MgGa2C2 [P3, no. 143] by DFT (r2SCAN) → E_f -0.04 eV per atom
Al2V2O7 [P-1, no. 2] by DFT (r2SCAN) → E_f -2.89 eV per atom
AuSn5Ge [P3m1, no. 156] by DFT (r2SCAN) → E_f 0.00 eV per atom
dicobalt boride [I4/mcm, no. 140] by DFT (r2SCAN) → E_f -0.18 eV per atom